Task: estimate the HSE result for a hafnium–oxygen divacancy (v_Hf–v_O) in o-hafnium oxide (Pca2₁) (charge -1, spin 1/2, on the O site with 3 Hf at a mean 2.10 Å, about C1 symmetry, nucleus: Hf with 7 O at 2.03 to 2.25 Å, 2.08 Å from the atom with the most spin) (remark: this charge is never the stable one; the electron may be partly the host's own).
Answer: Voronoi atomic spin population ρ -0.014 electrons, PAW-sphere s spin population of the atom -0.001 electrons, p-orbital spin population in the atom's PAW sphere -0.001 electrons and d-orbital spin population in the atom's PAW sphere -0.014 electrons